Computed values

r2SCAN with spin-orbit coupling predicts that hexagonal Na2MgPb (space group P63/mmc) has an E_inv (r2SCAN, negative for inverted bands) of -0.69 eV. r2SCAN with spin-orbit coupling predicts that Li2BaSrBi2 (space group P-3m1) has an E_inv (r2SCAN, negative for inverted bands) of 0.60 eV. r2SCAN with spin-orbit coupling gives Ba2CaMgPb2 (space group P-4m2) an E_inv (r2SCAN, negative for inverted bands) of -0.02 eV. r2SCAN with spin-orbit coupling predicts that BaSeO3 (space group Pm-3m) has an E_inv (r2SCAN, negative for inverted bands) of -2.21 eV. r2SCAN with spin-orbit coupling predicts that tetragonal KTlTe2 (space group I4/mcm) has an E_inv (r2SCAN, negative for inverted bands) of 0.54 eV.